First-principles data

## bare, unpassivated (001) surface of the C54 polymorph of TiSi2, As atom (in AsH2; bonded to 2 H, and to Si and Ti of the surface) of reacted AsH3 (split into AsH2 (on Si and Ti) and H (on Si and Ti)), coverage 0.64 × 10¹⁴ cm⁻²
PBEsol ΔSCF on r2SCAN+rVV10 geometries results
remark: its lab check passed, but had no case like this; the thin slab distorts; the surface is metastable, as it has a lower form; its calibration, in a metal, may not carry over; other products may be lower
As 3d5/2 core-level binding energy (CLBE, Fermi-level reference, aligned to one measured peak): 41.80 eV